LDA predicts that ZnO (wurtzite), Ca content 25% of cation sites ((0001) film, +2% biaxial strain, one Zn36Ca12O48 SQS) (remark: not checked against measurements) has an a of 3.390 angstrom and a lattice constant c of 5.008 angstrom.
LDA gives zinc-blende-type AlN alloyed with B and La at cation fractions of 4.17% and 4.17%, respectively (0 GPa, Al44B2La2N48 quasirandom supercell, single configuration) (remark: not checked against measurements) an a of 4.359 angstrom.
LDA predicts that layered hexagonal (held flat) GaN with Be on 4.17% of the cation sites and Ti on 4.17% of the cation sites (stress-free, one quasi-random Ga44Be2Ti2N48 cell) (remark: not checked against measurements) has an a of 3.263 angstrom and a lattice constant c of 4.674 angstrom.
LDA predicts that perovskite-structured KTaO3 ((110) film at 0% biaxial strain, space group Pm-3m, pseudocubic axes a ≤ b) (remark: not checked against measurements) has a lattice constant a of 3.957 angstrom, a unit-cell dimension b of 3.957 angstrom, a lattice parameter c of 3.957 angstrom, a unit-cell volume per formula unit (V/Z) of 61.97 Å^3 and a mean interoctahedral B–X–B bond angle of 180.0 °.
PBEsol predicts that rock salt Al0.67Sc0.33N with Hf on 8.33% of the cation sites and C on 8.33% of the anion sites (stress-free, one quasi-random Al28Sc16Hf4C4N44 cell) (remark: not checked against measurements) has an a of 4.276 angstrom.
r2SCAN+rVV10 gives (Be, Ti)-codoped AlN in the rocksalt structure (4.17% and 4.17% of cation sites, respectively) (0 GPa, Al44Be2Ti2N48 quasirandom supercell, single configuration) (remark: not checked against measurements) an a of 4.042 angstrom.
r2SCAN+rVV10 predicts that zinc blende AlN with Ga on 12.5% of the cation sites and La on 12.5% of the cation sites (stress-free, one quasi-random Al36Ga6La6N48 cell) (remark: not checked against measurements) has an a of 4.524 angstrom.
PBEsol predicts that rock salt GaN with Be on 16.7% of the cation sites and Hf on 16.7% of the cation sites (stress-free, one quasi-random Ga32Be8Hf8N48 cell) (remark: not checked against measurements) has an a of 4.280 angstrom.
PBEsol predicts that zinc-blende-type AlN alloyed with Zn and W at cation fractions of 12.5% and 4.17%, respectively (0 GPa, Al40Zn6W2N48 quasirandom supercell, single configuration) (remark: not checked against measurements) has an a of 4.421 angstrom.
LDA gives (Mg, Ta)-codoped GaN in the rocksalt structure (16.7% and 8.33% of cation sites, respectively) (0 GPa, Ga36Mg8Ta4N48 quasirandom supercell, single configuration) (remark: not checked against measurements) an a of 4.229 angstrom.
r2SCAN+rVV10 gives halite-type GaN with chromium replacing 8.33% of the host cations (0 GPa, Ga44Cr4N48 quasirandom supercell, single configuration) (remark: not checked against measurements; an electronic state is unsure) an a of 4.207 angstrom.
PBEsol predicts that layered hexagonal ZnO (flatness imposed) with an Se content of 8.33% on the anion sublattice (Zn48O44Se4 supercell, zero stress) (remark: not checked against measurements) has an a of 3.449 angstrom and a lattice constant c of 4.713 angstrom.